First-principles data

Task: estimate the transition-state theory on PBE0-D3(BJ) result for the gas-phase reaction BCl2(NiPr2) → BCl2(NHiPr) + propene (remark: not checked against measurements).
Answer: log10 of the high-pressure-limit rate constant in s⁻¹ at 200 °C -19.3, log10 of the high-pressure-limit rate constant in s⁻¹ at 300 °C -13.4 and log10 of the high-pressure-limit rate constant in s⁻¹ at 400 °C -9.3